DFT results

According to MS0, Sc5MnPd4 (P4/mmm) (spins alternating (110) planes) (remark: doubtful) has a largest on-site spin moment of 1.684 μ_B.